Simulation summary

Formula & System & Method & Remark & Result \\
\hline
surface step CH3CHC(O)CCHCHC* + O* → CH3CC(O)CCHCHC* + OH* on the (111) face of iridium & - & RPBE//rev-vdW-DF2 & not checked against measurements & ΔrE for separately adsorbed species 0.15 eV \\
hydroxylated (-111) surface of monoclinic ZrO2, with 4.5 bridging OH groups per nm² & reaction [C2H3O2]* + Hf(NMe2)4 → NMe2* + [C2H3O2]Hf(NMe2)3* (Hf(NMe2)4 = tetrakis(dimethylamido)hafnium) at a full inhibitor layer of acetic acid (bound by AcOH + OH* → C2H3O2* + H2O; 4.5 per nm²), less one molecule per cell,, 1.33 nm² supercell & ωB97M-V//r²SCAN+rVV10 & not checked against measurements; in the adsorbed product the ligand only bridges to the surface & final-state energy with products adsorbed, relative to reactants at infinite separation -0.87 eV \\
dimer-reconstructed Si(100)-(2×1) surface with each dimer atom capped by one F & etch step (*Si)2(*SiF)SiF + F2(g) → (*Si)(*SiF)SiF2 + *SiF (F2 breaking the Si-Si back bond), 1.18 nm² surface cell & r²SCAN+rVV10 & not checked against measurements & ΔE_rxn (separated reactants → product) -7.22 eV \\
clean Ru(0001) surface & reaction HfI4 → HfI4* (between the inhibitors) at a full inhibitor layer of 3-hexyne (bound by hexyne → C6H9* + ½ H2; 3.2 per nm²), less one molecule per cell,, 1.57 nm² supercell & r²SCAN+rVV10 & not checked against measurements; the inhibitors move aside, over an unknown barrier & final-state energy with products adsorbed, relative to reactants at infinite separation -3.24 eV \\
TaI5_ads → TaI4_ads + I_ads on aluminum-terminated Al3Ta(110) & - & RPBE//rev-vdW-DF2 & this method puts whole depositions too far uphill & ΔrE for separately adsorbed species -1.33 eV \\
the reaction HCHO* → HCO* + H* on Mo/Si-terminated tetragonal MoSi2(110) & - & RPBE//rev-vdW-DF2 & not checked against measurements & ΔrE for separately adsorbed species 0.08 eV \\
the reaction Al(CH3)3F* + MoF4* → Al(CH3)2F* + Mo(CH3)F4* on Mo(110) & - & r²SCAN+rVV10//rev-vdW-DF2 & this method puts whole depositions too far uphill; a pose with a barely broken bond is lower & ΔrE for separately adsorbed species -0.16 eV \\
Mo(NH)(PF3)* decomposition to MoN(PF3)* + H* over Mo/N-terminated β-Mo2N(001) & - & RPBE//rev-vdW-DF2 & this method puts whole depositions too far uphill & ΔrE for separately adsorbed species 0.10 eV \\
methylated amorphous SiO2 with 2.8 × 10¹⁴ Si-CH3/cm² and 1.4 × 10¹⁴ OH/cm² (SiOCH model) & reaction [CHO2]* + Ru(EtCp)2 → EtCp* + [CHO2]Ru(EtCp) (Ru(EtCp)2 = bis(ethylcyclopentadienyl)ruthenium) at a full inhibitor layer of HCOOH (bound by HCOOH + OH* → CHO2* + H2O; 1.4 per nm²), less one molecule per cell,, 1.45 nm² supercell & rev-vdW-DF2//r²SCAN+rVV10 & not checked against measurements; one patch of a glass that a learned potential made; the slab may have a lower form & final-state energy with products adsorbed, relative to reactants at infinite separation 1.75 eV; overall reaction energy, separated reactants to separated products 2.88 eV \\
bare W(110) & reaction HfI4 → HfI3* + I* at a full inhibitor layer of ethanol (bound by EtOH → C2H5O* + ½ H2; 6.7 per nm²), less one molecule per cell,, 1.48 nm² cell & rev-vdW-DF2//r²SCAN+rVV10 & not checked against measurements; the inhibitors move aside, over an unknown barrier; the reference layer relaxed to a lower form & final-state energy with products adsorbed, relative to reactants at infinite separation -0.07 eV \\
fragmentation CH3NH2(a) → CH3(a) + NH2(a) on (210)-oriented TiSi with silicon termination (axis convention b < c < a) & - & optB88-vdW//rev-vdW-DF2 & not checked against measurements & ΔrE for separately adsorbed species 0.06 eV \\
surface step CoH* + H* → Co* + H2* on the Co/Si-terminated CoSi(100) surface & - & RPBE//rev-vdW-DF2 & this method puts whole depositions too far uphill & ΔrE for separately adsorbed species 0.22 eV \\